Computed values

* Cu3LaO12Rh4 (Im-3): r2SCAN+U zz component of the La electric-field-gradient tensor in its principal axis system 0.00 ×10²¹ V/m², zz component of the Cu electric-field-gradient tensor in its principal axis system -7.15 ×10²¹ V/m², η_Q(Cu) 0.31, absolute value of the nuclear quadrupole coupling constant of copper 38.0 MHz, highest Cu NQR frequency 19.3 MHz, zz component of the Rh electric-field-gradient tensor in its principal axis system 7.68 ×10²¹ V/m²
* RbSb3Se5 (P21/c): r2SCAN+rVV10 zz component of the Rb electric-field-gradient tensor in its principal axis system 3.05 ×10²¹ V/m², η_Q(Rb) 0.54, absolute value of the nuclear quadrupole coupling constant of rubidium 9.84 MHz, highest Rb NQR frequency 5.16 MHz
* CuNi3 (Cmmm): r2SCAN zz component of the Cu electric-field-gradient tensor in its principal axis system 0.17 ×10²¹ V/m², η_Q(Cu) 0.40, absolute value of the nuclear quadrupole coupling constant of copper 0.909 MHz, highest Cu NQR frequency 0.466 MHz
* HKS4 (P-1): r2SCAN+rVV10 zz component of the K electric-field-gradient tensor in its principal axis system -1.07 ×10²¹ V/m², η_Q(K) 0.42, absolute value of the nuclear quadrupole coupling constant of potassium 1.56 MHz, highest K NQR frequency 0.800 MHz, zz component of the H electric-field-gradient tensor in its principal axis system 1.60 ×10²¹ V/m², η_Q(H) 0.24
* AgZn4 (Immm): r2SCAN zz component of the Ag electric-field-gradient tensor in its principal axis system 2.02 ×10²¹ V/m², η_Q(Ag) 0.69
* Fe6GeMn6Si3 (R-3m): r2SCAN zz component of the Ge electric-field-gradient tensor in its principal axis system 0.24 ×10²¹ V/m², η_Q(Ge) 0.00, absolute value of the nuclear quadrupole coupling constant of germanium 1.14 MHz, highest Ge NQR frequency 0.191 MHz
* MnV8 (I4/mmm): r2SCAN zz component of the Mn electric-field-gradient tensor in its principal axis system 1.79 ×10²¹ V/m², η_Q(Mn) 0.00, absolute value of the nuclear quadrupole coupling constant of manganese 14.3 MHz, highest Mn NQR frequency 4.29 MHz
* GeMn2MoN (P4/mbm): r2SCAN zz component of the Mo electric-field-gradient tensor in its principal axis system -15.5 ×10²¹ V/m², η_Q(Mo) 0.00, absolute value of the nuclear quadrupole coupling constant of molybdenum 8.22 MHz, highest Mo NQR frequency 2.47 MHz, zz component of the Mn electric-field-gradient tensor in its principal axis system -4.53 ×10²¹ V/m², η_Q(Mn) 0.79
* C14H9IN4O2 (P21): r2SCAN+rVV10 zz component of the I electric-field-gradient tensor in its principal axis system 111 ×10²¹ V/m², η_Q(I) 0.09, absolute value of the nuclear quadrupole coupling constant of iodine 1846 MHz, highest I NQR frequency 553 MHz
* AgCsS3Th (Cmcm): r2SCAN+rVV10 zz component of the Th electric-field-gradient tensor in its principal axis system -16.1 ×10²¹ V/m², η_Q(Th) 0.78, absolute value of the nuclear quadrupole coupling constant of thorium 1212 MHz, highest Th NQR frequency 332 MHz
* F6OSr4 (P42/nmc): r2SCAN zz component of the Sr electric-field-gradient tensor in its principal axis system -7.76 ×10²¹ V/m², η_Q(Sr) 0.23, absolute value of the nuclear quadrupole coupling constant of strontium 57.2 MHz, highest Sr NQR frequency 9.50 MHz, zz component of the O electric-field-gradient tensor in its principal axis system 1.90 ×10²¹ V/m², η_Q(O) 0.00
* ScRhAs (Pnma): r2SCAN zz component of the Sc electric-field-gradient tensor in its principal axis system -1.88 ×10²¹ V/m², η_Q(Sc) 0.61, absolute value of the nuclear quadrupole coupling constant of scandium 9.98 MHz, highest Sc NQR frequency 2.06 MHz, zz component of the Rh electric-field-gradient tensor in its principal axis system 4.31 ×10²¹ V/m², η_Q(Rh) 0.61
* LiYbO2 (lithium ytterbium oxide) (I41/amd): r2SCAN zz component of the Li electric-field-gradient tensor in its principal axis system 0.23 ×10²¹ V/m², η_Q(Li) 0.55, absolute value of the nuclear quadrupole coupling constant of lithium 0.220 MHz, highest Li NQR frequency 0.115 MHz, zz component of the O electric-field-gradient tensor in its principal axis system -2.10 ×10²¹ V/m², η_Q(O) 0.35
* Nb4PdTa3 (Pmmm): r2SCAN zz component of the Pd electric-field-gradient tensor in its principal axis system 8.05 ×10²¹ V/m², η_Q(Pd) 0.63, absolute value of the nuclear quadrupole coupling constant of palladium 128 MHz, highest Pd NQR frequency 36.1 MHz
* Br5Cs2IPa (I4mm): r2SCAN+rVV10 zz component of the Cs electric-field-gradient tensor in its principal axis system -1.53 ×10²¹ V/m², η_Q(Cs) 0.06, absolute value of the nuclear quadrupole coupling constant of cesium 0.127 MHz, highest Cs NQR frequency 0.027 MHz, zz component of the I electric-field-gradient tensor in its principal axis system 7.08 ×10²¹ V/m², η_Q(I) 0.00
* Cl6CoCsPu (C2): r2SCAN+U zz component of the Cs electric-field-gradient tensor in its principal axis system -5.52 ×10²¹ V/m², η_Q(Cs) 0.09, absolute value of the nuclear quadrupole coupling constant of cesium 0.458 MHz, highest Cs NQR frequency 0.098 MHz, zz component of the Co electric-field-gradient tensor in its principal axis system 7.86 ×10²¹ V/m², η_Q(Co) 0.13
* Ca3Pd9GeB2 (P-3m1): r2SCAN zz component of the Ge electric-field-gradient tensor in its principal axis system -12.8 ×10²¹ V/m², η_Q(Ge) 0.00, absolute value of the nuclear quadrupole coupling constant of germanium 60.7 MHz, highest Ge NQR frequency 10.1 MHz, zz component of the B electric-field-gradient tensor in its principal axis system -0.17 ×10²¹ V/m², η_Q(B) 0.00
* FeO8P2Zn2 (P-1): r2SCAN+U zz component of the Zn electric-field-gradient tensor in its principal axis system -2.32 ×10²¹ V/m², η_Q(Zn) 0.12, absolute value of the nuclear quadrupole coupling constant of zinc 6.84 MHz, highest Zn NQR frequency 2.05 MHz, zz component of the Fe electric-field-gradient tensor in its principal axis system 20.9 ×10²¹ V/m², η_Q(Fe) 0.04
* CuRh2Zn3 (P4/mmm): r2SCAN zz component of the Rh electric-field-gradient tensor in its principal axis system 0.45 ×10²¹ V/m², η_Q(Rh) 0.00, zz component of the Cu electric-field-gradient tensor in its principal axis system -4.53 ×10²¹ V/m², η_Q(Cu) 0.00, absolute value of the nuclear quadrupole coupling constant of copper 24.1 MHz, highest Cu NQR frequency 12.1 MHz
* Fe3Ga (I4/mmm): r2SCAN zz component of the Ga electric-field-gradient tensor in its principal axis system 0.61 ×10²¹ V/m², η_Q(Ga) 0.00, absolute value of the nuclear quadrupole coupling constant of gallium 2.53 MHz, highest Ga NQR frequency 1.27 MHz
* Ni5CuSb2 (I4/mmm): r2SCAN zz component of the Cu electric-field-gradient tensor in its principal axis system -5.36 ×10²¹ V/m², η_Q(Cu) 0.00, absolute value of the nuclear quadrupole coupling constant of copper 28.5 MHz, highest Cu NQR frequency 14.2 MHz, zz component of the Sb electric-field-gradient tensor in its principal axis system 2.82 ×10²¹ V/m², η_Q(Sb) 0.83
* Cu3La2Zn2 (C2/m): r2SCAN zz component of the La electric-field-gradient tensor in its principal axis system -2.21 ×10²¹ V/m², η_Q(La) 0.39, absolute value of the nuclear quadrupole coupling constant of lanthanum 11.0 MHz, highest La NQR frequency 2.32 MHz, zz component of the Zn electric-field-gradient tensor in its principal axis system 5.57 ×10²¹ V/m², η_Q(Zn) 0.64
* Ag5Cl8Cu (I-4): r2SCAN+U+rVV10 zz component of the Cu electric-field-gradient tensor in its principal axis system -12.4 ×10²¹ V/m², η_Q(Cu) 0.00, absolute value of the nuclear quadrupole coupling constant of copper 66.0 MHz, highest Cu NQR frequency 33.0 MHz
* CaCo6Sb4 (P-6m2): r2SCAN zz component of the Ca electric-field-gradient tensor in its principal axis system -1.10 ×10²¹ V/m², η_Q(Ca) 0.00, absolute value of the nuclear quadrupole coupling constant of calcium 1.08 MHz, highest Ca NQR frequency 0.232 MHz